DFT results

- BaSr2CrF8 [P-1]: r²SCAN+U stiffness coefficient c45 -3.1 GPa, stiffness coefficient c46 -0.8 GPa, stiffness coefficient c56 -0.9 GPa
- C26H20N2O2S4 [P-1]: r²SCAN+rVV10 stiffness coefficient c45 -1.5 GPa, stiffness coefficient c46 -0.7 GPa, stiffness coefficient c56 -0.9 GPa
- Sc6AsP5 [C2/m]: r²SCAN stiffness coefficient c46 17.4 GPa
- Sr2Mg2P3 [C2/m]: r²SCAN stiffness coefficient c46 -0.9 GPa
- Mn2CrSe6 [C2/m]: r²SCAN+rVV10 stiffness coefficient c11 45.1 GPa, stiffness coefficient c12 26.8 GPa, stiffness coefficient c13 39.8 GPa, stiffness coefficient c22 94.5 GPa, stiffness coefficient c23 25.5 GPa, stiffness coefficient c33 53.9 GPa
- CaMgPb [Pnma]: r²SCAN stiffness coefficient c11 82.2 GPa, stiffness coefficient c12 17.6 GPa, stiffness coefficient c13 16.9 GPa, stiffness coefficient c22 89.8 GPa, stiffness coefficient c23 26.9 GPa, stiffness coefficient c33 73.4 GPa
- La3In5O12 [Ia-3d]: r²SCAN stiffness coefficient c11 203 GPa, stiffness coefficient c12 95.6 GPa, stiffness coefficient c44 53.0 GPa
- Sr2CaBiP [P4/mmm]: r²SCAN+rVV10 stiffness coefficient c11 94.5 GPa, stiffness coefficient c12 4.6 GPa, stiffness coefficient c13 7.3 GPa, stiffness coefficient c33 98.4 GPa, stiffness coefficient c44 19.5 GPa, stiffness coefficient c66 16.5 GPa
- Sr6Cu(CN2)2N3 [P21/c]: r²SCAN stiffness coefficient c44 30.5 GPa, stiffness coefficient c55 24.2 GPa, stiffness coefficient c66 23.4 GPa, stiffness coefficient c15 -6.9 GPa, stiffness coefficient c25 -2.2 GPa, stiffness coefficient c35 -4.0 GPa
- MnPt5Ga [P4/mmm]: r²SCAN stiffness coefficient c11 285 GPa, stiffness coefficient c12 181 GPa, stiffness coefficient c13 157 GPa, stiffness coefficient c33 229 GPa, stiffness coefficient c44 90.0 GPa, stiffness coefficient c66 121 GPa
- Ag5Sb [P-62m]: r²SCAN stiffness coefficient c11 109 GPa, stiffness coefficient c12 83.5 GPa, stiffness coefficient c13 71.4 GPa, stiffness coefficient c33 146 GPa, stiffness coefficient c44 28.6 GPa
- ordered Ge0.0625Si0.9375 [P1]: r²SCAN stiffness coefficient c45 0.0 GPa, stiffness coefficient c46 0.0 GPa, stiffness coefficient c56 0.0 GPa